Formula & System & Theory & Remark & Result \\
\hline
a-InGaZnO (In:Ga:Zn = 1:2:1) & O atom (bonded to 1 In and 2 Ga at 1.83 to 2.13 Å), pristine structure from quench run 3 & r2SCAN & such values missed their lab check; a learned potential made the glass & C_Q (e²qQ/h) of ¹⁷O 3.44 MHz; electric-field-gradient (EFG) asymmetry η 0.64 \\
amorphous Ga-Zn oxide (Ga:Zn = 1:2) & O atom (bonded to 1 Ga and 3 Zn; to 1 Ga and 2 Zn without the defect; 3.21 Å from the defect) at interstitial H (charge -1; as a hydroxyl; nearest metals Ga at 2.3 Å, Zn at 2.3 Å, Zn at 2.4 Å, Zn at 2.6 Å and Zn at 2.7 Å) & LAK on r2SCAN geometries & such values missed their lab check; a learned potential made the glass; metals trap two of the electrons, and in HSE06 such forms are almost never as stable as charge +1; includes a lasting rearrangement of the glass & C_Q (e²qQ/h) of ¹⁷O -2.96 MHz \\
low-density amorphous InGaZnO$_{4}$ (4.75 g/cm³) & O atom (neighbours In at 2.10 Å (which has 5 O), In at 2.11 Å (5 O), In at 2.14 Å (4 O); 2.19 Å from the defect) at an O vacancy holding one H (charge -1; as H on metal; the missing O was bonded to 3 In; nearest metals In at 2.0 Å, In at 2.2 Å, In at 2.3 Å, Ga at 3.2 Å and Zn at 3.6 Å) & LAK on r2SCAN geometries & such values missed their lab check; a learned potential made the glass; it may ionize in a larger cell; metals trap two of the electrons, and in HSE06 such forms are almost never as stable as charge +1 & C_Q (e²qQ/h) of ¹⁷O 3.37 MHz; electric-field-gradient (EFG) asymmetry η 0.49 \\
a-InGaZnO (In:Ga:Zn = 1:3:2) & O atom (bonded to 1 In, 1 Ga and 2 Zn at 1.84 to 2.14 Å), pristine structure from quench run 2 & LAK on r2SCAN geometries & such values missed their lab check; a learned potential made the glass & C_Q (e²qQ/h) of ¹⁷O 2.67 MHz \\
a-InGaZnO (In:Ga:Zn = 1:4:1) & O atom (bonded to 1 In and 2 Ga; 3.22 Å from the defect) at interstitial H (charge +1; as a hydroxyl; nearest metals Ga at 2.3 Å, Zn at 2.5 Å, Ga at 2.5 Å, Ga at 2.5 Å and Zn at 2.8 Å) & LAK on r2SCAN geometries & such values missed their lab check; a learned potential made the glass; the sign means little, as η is near 1 & C_Q (e²qQ/h) of ¹⁷O 4.20 MHz \\
a-InGaZnO (In:Ga:Zn = 2:2:1) & O atom (bonded to 2 In, 1 Ga and 1 Zn; 2.77 Å from the defect) at interstitial H (charge -1; as H on metal; nearest metals In at 1.8 Å, In at 2.0 Å, Ga at 2.8 Å, In at 3.1 Å and Zn at 3.2 Å) & r2SCAN & such values missed their lab check; a learned potential made the glass; usually not the lowest form at this charge & C_Q (e²qQ/h) of ¹⁷O 3.23 MHz; electric-field-gradient (EFG) asymmetry η 0.86 \\
Ga$_{2}$O$_{3}$ with an amorphous structure & O atom (bonded to 3 Ga at 1.88 to 1.90 Å), pristine structure from quench run 4 & LAK on r2SCAN geometries & such values missed their lab check; a learned potential made the glass & C_Q (e²qQ/h) of ¹⁷O 5.45 MHz \\
a-InGaZnO (In:Ga:Zn = 5:1:3) & O atom (bonded to 2 In and 1 Zn; 2.90 Å from the defect) at an O vacancy holding one H (charge -1; as H on metal; the missing O was bonded to 2 In, 1 Ga and 1 Zn; nearest metals In at 1.8 Å, In at 1.9 Å, In at 2.7 Å, In at 3.3 Å and Ga at 3.6 Å) & LAK on r2SCAN geometries & such values missed their lab check; a learned potential made the glass; it may ionize in a larger cell; metals trap two of the electrons, and in HSE06 such forms are almost never as stable as charge +1 & C_Q (e²qQ/h) of ¹⁷O 2.97 MHz \\
a-InGaZnO (In:Ga:Zn = 1:3:6) & O atom (bonded to 1 Ga and 3 Zn at 1.87 to 2.08 Å), pristine structure from quench run 2 & r2SCAN with semicore states & such values missed their lab check; a learned potential made the glass & C_Q (e²qQ/h) of ¹⁷O 2.06 MHz \\
amorphous indium zinc oxide with an atomic In:Zn ratio of 1:1 & O atom (bonded to 3 In and 1 Zn; 2.50 Å from the defect) at an O vacancy (charge +2; the missing O was bonded to 3 In; nearest metals In at 1.9 Å, In at 2.1 Å, In at 2.6 Å, Zn at 2.9 Å and Zn at 3.3 Å) & LAK on r2SCAN geometries & such values missed their lab check; a learned potential made the glass; the sign means little, as η is near 1 & C_Q (e²qQ/h) of ¹⁷O 2.96 MHz \\
amorphous indium gallium oxide with an atomic In:Ga ratio of 3:1 & O atom (bonded to 4 In at 2.12 to 2.27 Å), pristine structure from quench run 4 & HSE06 on r2SCAN geometries & such values missed their lab check; a learned potential made the glass & C_Q (e²qQ/h) of ¹⁷O 2.33 MHz \\
a-InGaZnO (In:Ga:Zn = 3:2:1) & O atom (bonded to 3 In and 1 Ga; 2.49 Å from the defect) at an O vacancy holding one H (charge -1; as H on metal; the missing O was bonded to 2 In and 2 Ga; nearest metals Ga at 2.0 Å, In at 2.1 Å, In at 2.2 Å, Ga at 2.2 Å and In at 3.5 Å) & LAK on r2SCAN geometries & such values missed their lab check; a learned potential made the glass; metals trap two of the electrons, and in HSE06 such forms are almost never as stable as charge +1 & C_Q (e²qQ/h) of ¹⁷O -3.32 MHz \\
a-InGaZnO (In:Ga:Zn = 4:2:3) & O atom (bonded to 1 In, 1 Ga and 2 Zn; 2.46 Å from the defect) at interstitial H (charge -1; as H on metal; nearest metals Ga at 1.6 Å, Zn at 2.0 Å, In at 2.7 Å, Zn at 3.0 Å and Zn at 3.3 Å) & HSE06 on r2SCAN geometries & such values missed their lab check; a learned potential made the glass; usually not the lowest form at this charge & C_Q (e²qQ/h) of ¹⁷O -2.56 MHz \\
amorphous In-Ga-Zn oxide (In:Ga:Zn = 2:1:2) & O atom (bonded to 2 In, 1 Ga and 1 Zn at 1.87 to 2.37 Å), defect-free, quenched sample 4 & HSE06 on r2SCAN geometries & such values missed their lab check; a learned potential made the glass & C_Q (e²qQ/h) of ¹⁷O -2.65 MHz \\
a-InGaZnO (In:Ga:Zn = 2:1:1) & O atom (bonded to 3 In and 1 Zn; 2.39 Å from the defect) at an O vacancy (charge +2; the missing O was bonded to 3 In and 1 Zn; nearest metals In at 2.2 Å, In at 2.6 Å, Zn at 2.7 Å, In at 2.7 Å and In at 3.3 Å) & r2SCAN & such values missed their lab check; a learned potential made the glass; includes a lasting rearrangement of the glass & C_Q (e²qQ/h) of ¹⁷O -3.67 MHz; electric-field-gradient (EFG) asymmetry η 0.28 \\
amorphous In-Ga oxide (In:Ga = 1:1) & O atom (bonded to 2 In and 2 Ga at 1.86 to 2.37 Å), defect-free, quenched sample 4 & LAK on r2SCAN geometries & such values missed their lab check; a learned potential made the glass & C_Q (e²qQ/h) of ¹⁷O 2.93 MHz \\